Computed values

Ni2In2Ge (#164) | DFT (LDA) (remark: doubtful: it includes the strain energy of another functional's geometry) | heat of formation -0.22 eV/atom
vacancy-ordered double perovskite cesium titanium bromide | TM | heat of formation -1.79 eV/atom; vs experiment: formation enthalpy -1553 kJ/mol
CaPbSe2 (#166) | DFT (r2SCAN) | heat of formation -1.48 eV/atom
Sn2Pb3S2Te3 (#8) | BEEF-vdW | heat of formation -0.43 eV/atom
Pt2SSe2Te (#156) | DFT (r2SCAN) (remark: doubtful: it includes the strain energy of another functional's geometry) | heat of formation -0.40 eV/atom
In4GaAlP2As4 (#1) | DFT (LDA) | heat of formation -0.27 eV/atom
K2Ca2IBr5 (#1) | DFT (r2SCAN) | heat of formation -2.23 eV/atom
CoAgSn4 (P4/mmm) | DFT (r2SCAN) | heat of formation 0.11 eV/atom
Al2ZnGeN4 (#82) | DFT-PBEsol | heat of formation -0.87 eV/atom
CrAuTe4 (P2/m) | PET-OMat-S (machine-learned potential) (remark: not the ground state) | heat of formation -0.17 eV/atom
ScGa2AlN4 (#25) | TPSS (remark: doubtful: it includes the strain energy of another functional's geometry) | heat of formation -0.98 eV/atom
YCuSnSe2S (#9) | DFT (r2SCAN) | heat of formation -1.14 eV/atom